Within AM05, Ru₂TaTi in No. 123 is found to have an E_form of -0.51 eV per atom.
TiCuS₂ in No. 166 was studied in GGA-PBEsol, where its E_form equals -0.93 eV per atom.
Within LDA, ordered MoS₁.₅Te₀.₅ in No. 31 (remark: doubtful: it includes the strain energy of another functional's geometry) is found to have an E_form of -0.87 eV per atom.
AlNiCo in No. 107 was studied in GGA-PBEsol, where its E_form equals -0.31 eV per atom.
Within PBE+D3(BJ), ordered InSe₀.₅S₀.₅ in No. 160 is found to have an E_form of -0.53 eV per atom.
Li6CuGa in P-6m2 was studied in LDA, where its E_form equals -0.07 eV per atom.
GaY₃O₆ in No. 146 was studied in r²SCAN (remark: doubtful: it includes the strain energy of another functional's geometry), where its E_form equals -3.38 eV per atom.
Within PBE+U, CrIn₂O₃ in No. 62 is found to have an E_form of -1.70 eV per atom.
Within r²SCAN, Sc₂LaS₄Br in No. 123 is found to have an E_form of -2.16 eV per atom.
Within SevenNet-0 (machine-learned potential), WCrCN in No. 160 is found to have an E_form of -0.11 eV per atom.
AlGa₂In₃N₆ in No. 156 was studied in GGA-PBEsol, where its E_form equals -0.35 eV per atom.
β-PtTi was studied in GGA-PBEsol, where its E_form equals -0.78 eV per atom.
Al₆La in No. 221 was studied in PET-MAD-S 1.6 (machine-learned potential), where its E_form equals 0.54 eV per atom.
MoTiCN in No. 156 was studied in LDA, where its E_form equals -0.97 eV per atom.
Within PBE+D3(BJ), SnW₃S₃Se₅ in No. 156 is found to have an E_form of -0.48 eV per atom.
Within MACE-MPA-0+D3(BJ) (machine-learned potential), AlScO₃ in No. 160 is found to have an E_form of -3.10 eV per atom.